Crystal & Symmetry & System & Functional & Remark & Result \\
\hline
Rb2AgBi intermetallic & Cmcm, orthorhombic & - & DFT (PBEsol) & doubtful & harmonic mean of the directional hole effective masses 1.861 m₀ \\
manganese silicide (Mn3Si4) & I4/mmm, tetragonal & - & r2SCAN meta-GGA & - & density of electronic states g(E) within roughly 0.2 eV on either side of the Fermi level 0.644 states/eV per atom \\
AuGaSn intermetallic & F-43m, cubic & - & HSE06 hybrid DFT & - & density of electronic states g(E) within roughly 0.2 eV on either side of the Fermi level 0.291 states/eV per atom; average Fermi velocity 12.41 10⁵ m/s \\
27R-SiC & R3m, rhombohedral & +2% uniaxial strain along [0001] & GFN1-xTB (tight binding) & - & E_strain 5.853 meV/atom; axial stress under uniaxial loading (tensile positive) 8.245 GPa \\
ordered Mg0.2Cd0.8Se & I-4, tetragonal & - & r2SCAN meta-GGA & doubtful & phonon thermal conductivity along the c-axis at 300 K 4.678 W m-1 K-1 \\
TiSn3S3Se5 & P3m1 & +0.8% uniaxial strain along [1-100] & PET-MAD-S 1.6+D3(BJ) (machine-learned potential) & without LO-TO splitting & highest-frequency Γ mode without LO–TO splitting 338 1/cm \\
NaLaTe2 & R-3m & - & WC & - & effective mass of electrons 0.51 m₀ \\
NaAlAsH & P63mc & at 6 GPa & DFT-LDA & - & calculated lowest direct band-gap energy E_dir 2.532 eV \\